DFT results

Q: What does HISS give for an In vacancy with added H near the interface of amorphous HfO2 on amorphous In2O3 (0.8 Å into the amorphous In2O3 from interface 1) (remark: one site in one model; includes a wider rearrangement of the stack; involves a charge at which the stack's own anions bond to each other; the same calculation in HSE06 missed its lab check)?
A: The +3/+2 CTL referenced to the VBM of amorphous In2O3 is 1.31 eV.